[PET-OMat-S (machine-learned potential)] Pt₅InP (space group P4/mmm), substitutional Zn impurity at the In site (Zn_{In}), 1 out of 4: substitution energy E_sub = 0.1 eV
[PW91] B2 SiRu, substitutional Hf impurity at the Si site (Hf_{Si}), 1 out of 16 (remark: doubtful: it includes the strain energy of another functional's geometry): substitution energy E_sub = -0.3 eV
[r²SCAN] HgCd₂STe₂ (space group P3m1), substitutional Bi impurity at the Te site (Bi_{Te}) (next to 1 Cd and 3 Hg), 1 out of 8: substitution energy E_sub = 1.3 eV
[PBEsol] ordered Mg₀.₄Zn₀.₆Te (space group Cm), substitutional Bi impurity at the Zn site (Bi_{Zn}) (site 3 of 3), 1 out of 9 (remark: doubtful): substitution energy E_sub = 2.0 eV
[r²SCAN] Ti₃WSi₈ (space group Pm), substitutional Al impurity at the Si site (Al_{Si}) (next to 4 Si and 4 Ti), 1 out of 32 (remark: doubtful: it includes the strain energy of another functional's geometry): substitution energy E_sub = -0.3 eV
[PBE] vacancy-ordered double perovskite Rb2TeBr6 (space group Fm-3m), K substituting for Rb, 1 in 8: substitution energy E_sub = 0.2 eV
[optB86b-vdW] PtCu3 (space group Pm-3m), Zn substituting for Pt, 1 in 8 (remark: doubtful: it includes the strain energy of another functional's geometry): substitution energy E_sub = 0.0 eV
[PBEsol] zinc blende GaAs, substitutional C impurity at the As site (C_{As}), 1 out of 16 (remark: doubtful): substitution energy E_sub = 2.5 eV
[optB88-vdW] SnSi3C2Ge2 (space group Pmm2), Sb substituting for Ge (2-fold site), under +3% of biaxial strain in the (001) plane (on the ordered crystal's own axes), 1 in 8 (remark: doubtful: it includes the strain energy of another functional's geometry): substitution energy E_sub = 0.2 eV
[r²SCAN] La₄BiSb (space group I4mm), substitutional As impurity at the Sb site (As_{Sb}), 1 out of 5: substitution energy E_sub = -0.1 eV
[PBEsol] zinc-blende BP (space group F-43m), Hg substituting for B, 1 in 27: substitution energy E_sub = 5.4 eV
[PBE] InAlPSb (space group Pmm2), Si substituting for P, 1 in 8 (remark: doubtful: it includes the strain energy of another functional's geometry): substitution energy E_sub = 1.3 eV
[r2SCAN+D3(BJ)-ATM] In₂GaAl₃N₆ (space group P3m1), substitutional Si impurity at the N site (Si_{N}) (site 6 of 6), 1 out of 18 (remark: doubtful: it includes the strain energy of another functional's geometry): substitution energy E_sub = 5.5 eV
[LDA] ordered AlAs₀.₇₅P₀.₂₅ (space group P4̄3m), substitutional Ni impurity at the Al site (Ni_{Al}), 1 out of 16 (remark: doubtful: it includes the strain energy of another functional's geometry): substitution energy E_sub = 2.7 eV
[PET-OMat-S (machine-learned potential)] Mg2Zn3O5 (space group R-3m), Ag substituting for Zn (site 2 of 2), 1 in 12: substitution energy E_sub = 3.3 eV
[LDA] SbSBr (space group Pnma), substitutional Te impurity at the Br site (Te_{Br}), 1 out of 8 (remark: doubtful: it includes the strain energy of another functional's geometry): substitution energy E_sub = 2.2 eV
[PBE+D3(BJ)] SbSeI (space group Pnma), substitutional S impurity at the Se site (S_{Se}), 1 out of 8: substitution energy E_sub = -0.2 eV
[PBEsol] SiCO4 (space group P21), Al substituting for C, 1 in 4: substitution energy E_sub = -4.2 eV
[PBE] cubic perovskite KMgF₃ (space group Pm3̄m), substitutional Cu impurity at the Mg site (Cu_{Mg}), 1 out of 7: substitution energy E_sub = 6.4 eV
[LAK] Na₄CaCS (space group P6̄m2), substitutional As impurity at the S site (As_{S}), 1 out of 4 (remark: doubtful: it includes the strain energy of another functional's geometry): substitution energy E_sub = 2.7 eV
[optB88-vdW] Ta₂NbN₃ (space group R32), substitutional Zr impurity at the Ta site (Zr_{Ta}), 1 out of 8 (remark: doubtful: it includes the strain energy of another functional's geometry): substitution energy E_sub = -0.4 eV
[r²SCAN] zinc blende AlN, substitutional Se impurity at the N site (Se_{N}), 1 out of 27: substitution energy E_sub = 5.6 eV
[SevenNet-l3i5 (machine-learned potential)] NaMgBO3 (space group C2/c), Li substituting for Na, 1 in 6: substitution energy E_sub = 0.0 eV
[PBE] CdHg₂Te₃ (space group P3m1), substitutional Bi impurity at the Te site (Bi_{Te}) (next to 1 Cd and 3 Hg), 1 out of 12 (remark: doubtful: it includes the strain energy of another functional's geometry): substitution energy E_sub = 1.5 eV
[PBEsol] NaH (space group Fm3̄m), substitutional Sn impurity at the Na site (Sn_{Na}), 1 out of 16: substitution energy E_sub = 3.1 eV
[r²SCAN] ordered Hg₀.₅Zn₀.₅Se₀.₅Te₀.₅ (space group R3m), substitutional In impurity at the Hg site (In_{Hg}), 1 out of 7 (remark: doubtful): substitution energy E_sub = -0.3 eV
[r²SCAN] sphalerite (ZnS), substitutional O impurity at the S site (O_{S}), 1 out of 16: substitution energy E_sub = -0.8 eV
[rSCAN] YNiAl (space group P31m), Li substituting for Ni (9-fold site), 1 in 9 (remark: doubtful: it includes the strain energy of another functional's geometry): substitution energy E_sub = 1.2 eV
[PET-MAD-S 1.6 (machine-learned potential)] V₂AlC MAX phase, substitutional P impurity at the C site (P_{C}), 1 out of 8: substitution energy E_sub = 2.0 eV
[PBEsol] zinc blende CuCl, substitutional Te impurity at the Cl site (Te_{Cl}), 1 out of 16 (remark: doubtful: it includes the strain energy of another functional's geometry): substitution energy E_sub = 1.7 eV
[optB88-vdW] ordered Sn₀.₂₅Si₀.₂₅Ge₀.₅ (space group R3m), substitutional B impurity at the Si site (B_{Si}), 1 out of 7: substitution energy E_sub = 1.0 eV
[PBEsol] HfTiC2 (space group Pmmn), Mn substituting for Ti, 1 in 8 (remark: doubtful: it includes the strain energy of another functional's geometry): substitution energy E_sub = 3.6 eV